Computed values

Within DFT-r2SCAN, a neutral Cd vacancy (site 1 of 2) in NaCdSbS3 in C2/c (24-atom cell, from the pure elements) is found to have an E_f of 3.52 eV.

Within DFT-PBEsol, a neutral C vacancy defect (VC) (next to 6 W) in rhombohedral Ti2W2C3 (titanium tungsten carbide) in No. 160 (supercell size: 28 atoms, reference: pure elements) is found to have an E_f of -0.70 eV.

The (110) surface plane of tetragonal Au8Sb (gold antimonide) in No. 139 (12.6 Å thick layer) was studied in rVV10 (remark: doubtful: it includes the strain energy of another functional's geometry), where its surface energy σ equals 1.13 J m-2.

A thin film exposing the (100) face of H2INa3 (thickness ≈ 9 Å, indices referred to the ordered cell, K substituted for the outermost Na) was studied in DFT-HSE06, where its calculated VBM–CBM gap equals 3.91 eV.

The (100) surface plane of tetragonal intermetallic FeNi6 in No. 139 (6.1 Å thick layer) was studied in DFT-r2SCAN, where its density of electronic states g(E) within roughly 0.2 eV on either side of the Fermi level equals 0.872 states/eV per atom, its near-E_F spin polarization equals -65.16 % and its largest single-site spin moment (m_max) equals 3.191 μ_B.

trigonal Al4Ga4Se7Te in No. 156 was studied in r²SCAN+D3(BJ), where its calculated max. energy gap near E_F equals 1.055 eV and its calculated ε(lowest unoccupied) − ε(highest occupied) equals 1.055 eV.

Within DFT-r2SCAN, a neutral Rh vacancy defect (VRh) in cubic intermetallic Sc2RhZn in No. 225 (supercell size: 32 atoms, reference: pure elements) is found to have an E_f of 2.68 eV.

orthorhombic ordered Hf0.25Zr0.75Bi in No. 59 was studied in DFT-r2SCAN, where its length of lattice vector a equals 5.593 Å, its lattice constant b equals 11.19 Å and its c lattice constant equals 6.591 Å.